Computed values

NbTa<sub>2</sub>N<sub>3</sub> [Pmm2] / GGA-PBEsol / lattice constant a 2.892 Å / lattice constant b 8.982 Å / lattice constant c 5.186 Å / density 12.25 g/cm³ / mean distance to the nearest neighbour 2.071 Å / shortest distance from Ta to its first shell of neighbours 2.026 Å
ReCsS<sub>4</sub> [I4<sub>1</sub>/amd] / GGA-PBE / lattice constant a 6.789 Å / lattice constant c 18.98 Å / density 3.397 g/cm³ / mean distance to the nearest neighbour 2.437 Å